DFT results

We ran optB88-vdW//rev-vdW-DF2 on the reaction H2O* → OH* + H* on Ru(0001) precovered with 1.9 (Cp) per nm² (1.59 nm² cell) (remark: the same calculation in rev-vdW-DF2 missed its lab check on clean surfaces' barriers; any barrier to entering the layer is left out) and found that its energy of the transition state relative to the gas-phase reactant is 0.15 eV.
When CH₃OH* → CH₂OH* + H* on Ir(211) with 1.6 hfac ligands per nm² preadsorbed (1.82 nm² cell, hfac: hexafluoroacetylacetonate) is calculated with RPBE//rev-vdW-DF2 (remark: any barrier to entering the layer is left out), the energy of the transition state relative to the gas-phase reactant is -0.16 eV.
We ran RPBE//rev-vdW-DF2 on the reaction SiHCl₃* → SiHCl₂* + Cl* on Si-terminated NiSi₂(111) precovered with 1.7 PF₃ per nm² (supercell area of 1.15 nm²) (remark: DFT didn't follow the whole path) and found that its energy of the transition state relative to the gas-phase reactant is 0.97 eV.
When the reaction CO* → C* + O* on Si-terminated tetragonal WSi2(112) precovered with 9.6 CO per nm² (supercell area of 1.24 nm²) is calculated with RPBE//rev-vdW-DF2 (remark: the layer has a lower arrangement that the search missed; the surface itself rearranges; the search may have missed a lower arrangement of the layer; may include a further rebuilding of the surface; the layer is metastable), the energy of the transition state relative to the gas-phase reactant is 1.76 eV and the energy of the transition state less that on the clean surface, both relative to the gas is 1.03 eV.
We ran r²SCAN+rVV10//rev-vdW-DF2 on the reaction chd* → cyclo[CH2CHCHCHCHCH]* + H* on Rh(111) precovered with 7.9 CO per nm² (1.01 nm² cell, chd: 1,3-cyclohexadiene) (remark: the same calculation in rev-vdW-DF2 missed its lab check on clean surfaces' barriers; any barrier to entering the layer is left out; the slab's lower magnetic state isn't used) and found that its energy of the transition state relative to the gas-phase reactant is -2.09 eV.
When the reaction SiH4* → SiH3* + H* on Ni-terminated δ-Ni2Si(100) (axes b < a < c) precovered with 1.9 (EtCp) per nm² (supercell area of 1.57 nm²) is calculated with rev-vdW-DF2 (remark: this method missed its lab check on clean surfaces' barriers; any barrier to entering the layer is left out; the top lies below the separated reactants or products), the energy of the transition state relative to the gas-phase reactant is -1.29 eV.
When MoOCl₄* dissociation to MoCl₄* + O* over Si-precovered, Si-terminated tetragonal MoSi₂(112) (16.9 adatoms/nm²) (supercell area of 1.24 nm²) is calculated with RPBE//rev-vdW-DF2 (remark: the layer has a lower arrangement that the search missed; the surface itself rearranges; counts from the reactant's rearranged layer; only an estimate, as no saddle converged), the energy of the transition state relative to the gas-phase reactant is -0.90 eV.
We ran RPBE//rev-vdW-DF2 on HCOOH* dissociation into HCO* and OH* on Mo(321) with 9.0 preadsorbed CO per nm² (supercell area of 1.11 nm²) (remark: the layer has a lower arrangement that the search missed; the barrier may be too high, as the path starts above the reactants' lowest state; the layer rearranges into a higher form than its reference, and a lower one may exist; the search may have missed a lower arrangement of the layer; any barrier to entering the layer is left out) and found that its energy of the transition state relative to the gas-phase reactant is 0.25 eV.
When the transfer of one chlorine atom from Al(CH₃)₂Cl* to the surface, leaving Al(CH₃)₂*, on Al/Ir-terminated IrAl(110) at an initial coverage of 3.9 Al* per nm² (supercell area of 1.02 nm²) is calculated with optB88-vdW//rev-vdW-DF2 (remark: the same calculation in rev-vdW-DF2 missed its lab check on clean surfaces' barriers), the energy of the transition state relative to the gas-phase reactant is -1.44 eV.
When the reaction RhF6* → RhF5* + F* on Si-terminated MnP-type RhSi(011) (axes b < a < c) precovered with 20.2 Rh per nm² (1.58 nm² cell) is calculated with rev-vdW-DF2 (remark: this method missed its lab check on clean surfaces' barriers), the energy of the transition state relative to the gas-phase reactant is -5.22 eV and the energy of the transition state less that on the clean surface, both relative to the gas is 0.85 eV.
We ran r²SCAN+rVV10//rev-vdW-DF2 on the reaction Cu(P(CH3)3)(acac)* → Cu(CH3C(O)CHC(CH2)O)(P(CH3)3)* + H* on Al-terminated θ-CuAl2(001) precovered with 5.5 CH3 per nm² (1.83 nm² cell, acac: acetylacetonate) (remark: the same calculation in rev-vdW-DF2 missed its lab check on clean surfaces' barriers; the surface itself rearranges; the layer rearranges into a higher form than its reference, and a lower one may exist) and found that its energy of the transition state relative to the gas-phase reactant is -1.78 eV and its energy of the transition state less that on the clean surface, both relative to the gas is 0.38 eV.
When the reaction Co(acac)3* → Co(acac)2* + acac* on Co/Si-terminated CoSi(100) precovered with 14.1 Si per nm² (1.56 nm² cell, acac: acetylacetonate) is calculated with RPBE//rev-vdW-DF2 (remark: the top lies below the separated reactants or products), the energy of the transition state relative to the gas-phase reactant is 1.40 eV.